We ran r2SCAN on TlCdO5P (space group C2/c, monoclinic) and found that its E_form is -1.67 eV atom⁻¹.
When Pt2Te (space group C2/m, monoclinic) is calculated with r2SCAN, the E_form is -0.18 eV atom⁻¹.
We ran r2SCAN on Sc3CeS6 (space group P21/m, monoclinic) and found that its E_form is -2.24 eV atom⁻¹.
When ZrNb3Sn2C2 (space group P3m1) is calculated with r2SCAN, the E_form is -0.58 eV atom⁻¹.
When RuTiScO6 (space group P-31c, trigonal) is calculated with r2SCAN, the E_form is -2.58 eV atom⁻¹.
When Np3YRb4Se8 (space group R-3m, rhombohedral) is calculated with r²SCAN+rVV10, the E_form is -1.86 eV atom⁻¹.
We ran r2SCAN on V4Y2Si3C3 (space group C2/c, monoclinic) and found that its E_form is -0.62 eV atom⁻¹.
When YMg2CuAu4 (space group R-3m) is calculated with r2SCAN, the E_form is -0.55 eV atom⁻¹.
When InBa2SbAs (space group P21/m, monoclinic) is calculated with r²SCAN+rVV10, the E_form is -1.02 eV atom⁻¹.
When HfMg2S4 (space group P4122, tetragonal) is calculated with r2SCAN, the E_form is -1.72 eV atom⁻¹.
When AgCaSi2 (space group Cmcm, orthorhombic) is calculated with r2SCAN, the E_form is -0.35 eV atom⁻¹.
When NpUCs2S4 (space group P2/m, monoclinic) is calculated with r²SCAN+rVV10, the E_form is -1.85 eV atom⁻¹.